intermetallic Sc2RuPt [#123] by r²SCAN → single-crystal elastic constant C11 250 GPa, single-crystal elastic constant C12 112 GPa, single-crystal elastic constant C13 107 GPa, single-crystal elastic constant C33 264 GPa, single-crystal elastic constant C44 69.9 GPa, single-crystal elastic constant C66 90.7 GPa
radium hafnium oxide (Ra3Hf2O7) [#139] by r²SCAN → 5d orbital population per Hf atom (occupied states) 1.8, mean energy of the filled hafnium 5d states measured from the valence band edge -2.59 eV, 2p orbital population per O atom (occupied states) 5.2, mean energy of the filled oxygen 2p states measured from the valence band edge -1.52 eV
C16H20Cu2MgN2O22 [#2] by r2SCAN+rVV10 → bulk modulus B_0 27 GPa
lithium lanthanum cadmium oxide (LiLaCd2O4) [#63] by r²SCAN → m*_DOS (electrons) 0.32 m0, effective density of states in the conduction band at room temperature 4.5e+18 cm^-3, ΔE to next CB 1.41 eV, effective mass of a hole (m*_h) 2.1 m0, hole DOS effective mass 5.8 m0, valence band effective density of states N_v at room temperature 3.5e+20 cm^-3
intermetallic HfPt2Cu [#123] by r²SCAN → 5d orbital population per Hf atom (occupied states) 2.9, DOS-weighted average of E − E_F over occupied Hf 5d states -3.79 eV, 5d orbital population per Pt atom (occupied states) 9.0, DOS-weighted average of E − E_F over occupied Pt 5d states -3.90 eV, 3d orbital population per Cu atom (occupied states) 9.7, DOS-weighted average of E − E_F over occupied Cu 3d states -2.79 eV
MgCoNi [Imma] by r²SCAN → Co 3d PDOS at E_F (states/eV/Co atom) 0.70, Ni 3d PDOS at E_F (states/eV/Ni atom) 0.43
intermetallic Pt3CuAu2 [#164] by r²SCAN → modulus of rigidity (G) 53.0 GPa, Young's modulus (Y) 147 GPa, Poisson's coefficient ν 0.38, crystal density 18.7 g/cc, bulk modulus 211 GPa, universal anisotropy factor A_U 1.4
Cs2CuBr3 [C2/c] by r2SCAN+rVV10 → energy separation ΔE to the next valence band 0.00 eV